DFT results

Calculations on the (0001) surface of NdRe2 [P63/mmc] (ending in Nd over 3 Re) with r²SCAN yield a workfunction of 2.0 eV.
With HSE06, we obtain for Bi3SbTe6 [R-3m] a calculated energy band gap of an isolated layer of 1.32 eV.
Calculations on a Ti₂Co₃Ga(112̄0) slab [P3̄m1] (Ti₂Co₃Ga termination above Ti₂Co₃Ga) with r²SCAN yield a site-projected magnetic moment of the outermost Co atoms of 1.20 Bohr magnetons and a site-projected magnetic moment of the outermost Ti atoms of 0.57 Bohr magnetons.
Calculations on a V₈Cr₂Ir(403̄) slab [C2/m] (V₈Cr₂Ir termination above V₈Cr₂Ir) with r²SCAN yield a surface formation energy of 3.0 J/m².
Calculations on a V_{O} center in C₄H₈Li₂O₈ [P1̄] (Wyckoff site 2i, x = 0.47, y = 0.02, z = 0.72) with r²SCAN+rVV10 with HSE06 band edges (remark: further charges may be stable) yield an unpaired electron number in the q = +2 state of 0.00, an unpaired electron number in the q = +1 state of 1 and an unpaired electron number in the q = 0 state of 0.00.
Calculations on B on Ge's site next to Si on Ge's site in diamond-cubic Ge [Fd-3m] with HSE06 (remark: shallow levels aren't counted) yield an only stable charge state of -1 e.
With r²SCAN with HSE06 band edges, we obtain for a Laᵢ center in LaV₃O₉ [P2₁/m] (remark: further charges may be stable) an unpaired electron number in the q = +3 state of 0.00, an unpaired electron number in the q = +2 state of 1, an unpaired electron number in the q = +1 state of 2 and an unpaired electron number in the q = 0 state of 3.
Calculations on Ba₃Sb [P2₁/m] with r²SCAN+rVV10 yield a formation enthalpy of -0.7 eV atom⁻¹.
Calculations on HgCd₃Te₄ [P4̄m2] with r²SCAN+rVV10 yield a minimum Cd–Te interatomic distance of 2.82 angstrom and a minimum Hg–Te interatomic distance of 2.83 angstrom.
With r²SCAN, we obtain for a random alloy of B0.923In0.077P [F-43m] a mean separation between nearest-neighbor boron and phosphorus atoms of 1.99 angstrom and a mean separation between nearest-neighbor indium and phosphorus atoms of 2.36 angstrom.
Calculations on Te vacancy in AgMg2GaTe4 [I-42m] (in the growth that favours it most) with r²SCAN+rVV10 with HSE06 band edges yield a defect formation energy with EF halfway between the VBM and CBM of 2.57 eV.
Calculations on an Y₃ScIn₁₂(100) slab [P4/mmm] (Y₃ScIn₄ termination above 8 In) with r²SCAN yield a workfunction of 3.5 eV.